Computed values

We ran PBEsol on InGaAl10Sb2As10 (space group Fmm2) and found that its excess enthalpy over a mechanical mixture of Pmm2 InAl5SbAs5 and Pmm2 GaAl5SbAs5 is 0.323 meV atom⁻¹.